Ge₅SiAsP₅ (Cm), two-dimensional (2D) nanosheet, 2L; HSE06@PBE (remark: doubtful); ionization potential 5.30 eV
Pt₂TeSe₃ (P2/m); DFT (LDA); volume 21.1 Å³ per atom
spinel Sn3N4 (Fd-3m), Bi substituting for Sn (4-fold site), 1 in 12; DFT-PBEsol; lattice constant a 9.115 Å; mean distance from the doped site to its 4 nearest neighbours 2.220 Å; change in volume per atom 2.348 %
(112̄0)-oriented InGa₂Al₂Sb₅ surface (R3m), d_slab = 4.4 Å; DFT-PBEsol; ionization potential 4.96 eV
(010)-oriented Hf₃O₈ surface (Cmmm), d_slab = 5.6 Å; DFT-PBEsol; calculated band gap 0.00 eV
Cs₂Ni₃Se₄ (Fmmm), Va_Ni× (site 2 of 2), relative to the pure elements, supercell of 36 atoms; PET-OMat-S (machine-learned potential); defect formation energy 1.41 eV
Te4Se5 (P1), I substituting for Te (site 4 of 4), 6.25% I; DFT-PBEsol; lattice constant a 6.895 Å; lattice constant b 6.915 Å; lattice constant c 6.968 Å; mean distance from the doped site to its 2 nearest neighbours 2.914 Å; change in volume per atom 1.212 %
Cd₃S₂Se (Cm), Bi_Se (site 1 of 2), 16.7% Bi doping; DFT-PBEsol; lattice constant a 15.65 Å; lattice constant b 4.114 Å; lattice constant c 10.12 Å; mean distance from the doped site to its 4 nearest neighbours 2.800 Å; change in volume per atom 1.220 %
lithium aluminate (P4₁2₁2), Oᵢ×, relative to the pure elements, supercell of 32 atoms; DFT-PBEsol; defect formation energy 1.52 eV
FeAl₂B₆ (C2/m), Va_B× (site 2 of 3), relative to the pure elements, supercell of 27 atoms; optB88-vdW (remark: doubtful: it includes the strain energy of another functional's geometry); defect formation energy 1.70 eV
GaAlNP (P3m1), (11-20) surface, 5.2 Å film; DFT-PBEsol; ionization potential 5.38 eV
WMoO₆ (P4mm); DFT-PBE; calculated gap between filled and empty levels 0.094 eV
Ti2SnSiO8 (I-4m2); DFT-PBE; highest zone-centre vibration of the computed cell 888.5 cm⁻¹; hole mass (harmonic mean over directions) 1.455 m_e
InGaSe₂ (P3m1), two-dimensional (2D) nanosheet, 2L; DFT (LDA) (remark: doubtful); electron affinity 4.85 eV
ReRu3 (P63/mmc), (0001) surface, 8.7 Å film; DFT-PBE; density of states within about 0.2 eV of the Fermi level 1.236 states/eV per atom
Na₅AgO₂Te (P4/mmm); rev-vdW-DF2; calculated widest gap near the Fermi level 1.353 eV; calculated gap between filled and empty levels 1.353 eV